- clean c-TaN(100) with a distorted structure, surface Ta atom (bonded to 5 N, and to N of the adsorbate; 0.5 Å below the adsorbate-free surface's top heavy atom) beside reacted SiMe3(NMe2) (split into C3H9Si (on N) and C2H6N (on Ta)), coverage 0.65 per nm²: RPBE ΔSCF on r2SCAN+rVV10 geometries (remark: its lab check passed, but had no case like this; the thin slab distorts; the surface is metastable, as it has a lower form; the slab is probably too thin, so it may be 0.4 eV off; other products may be lower) core-level Ta 4f7/2 binding-energy shift (relative to the substrate's own line) -0.20 eV